{"compound": "TaAlBa2O6", "space_group": "P4/mmm, no. 123", "method": "PET-OMat-S (machine-learned potential)", "G_H [GPa]": 100.5, "E_VRH [GPa]": 247.3, "C11 [GPa]": 296.7, "C12 [GPa]": 94.79, "C13 [GPa]": 104.4, "C33 [GPa]": 196.0}
{"compound": "InBNSb", "space_group": "R3m, no. 160", "method": "PET-OMat-S (machine-learned potential)", "G_H [GPa]": 43.39, "E_VRH [GPa]": 110.8, "C11 [GPa]": 158.0, "C12 [GPa]": 52.34, "C13 [GPa]": 35.88, "C33 [GPa]": 182.3}
{"compound": "Ag2Ni", "space_group": "I4/mmm, no. 139", "method": "MACE-MPA-0 (machine-learned potential)", "G_H [GPa]": 37.36, "E_VRH [GPa]": 99.86, "C11 [GPa]": 165.7, "C12 [GPa]": 56.94, "C13 [GPa]": 90.15, "C33 [GPa]": 113.8}
{"compound": "Y2O3", "space_group": "P-4m2", "method": "DFT-PBEsol", "G_H [GPa]": 47.58, "E_VRH [GPa]": 125.7, "C11 [GPa]": 196.8, "C12 [GPa]": 109.5, "C13 [GPa]": 57.80, "experimental value": "Y2O3 (Ia-3): shear modulus 67 GPa, Young's modulus 170 GPa (ceramic)"}